Calculated properties

At the r2SCAN molecular dynamics level, the recoil ejection of TiO from the surface of TiN(100), N→O substituted (2.8 nm⁻²), from the bare surface (kick along the outward normal to the group TiO as a whole with ligands that it shared with its neighbours, which has 3 Ti-N, 1 Ti-O and 4 O-Ti bonds to the surface and whose Ti lies 0.22 Å below the highest atom, 0.71 nm² cell at 0 K, one trajectory after a recoil of 11.07 eV) shows a TiO displacement along the outward normal at t = 9.24 fs of 0.52 Å, a TiO displacement along the outward normal at t = 19.42 fs of 1.05 Å, a TiO displacement along the outward normal at t = 30.68 fs of 1.56 Å, a TiO displacement along the outward normal at t = 43.76 fs of 2.05 Å, a TiO displacement along the outward normal at t = 59.07 fs of 2.52 Å and a TiO displacement along the outward normal at t = 78.57 fs of 3.03 Å.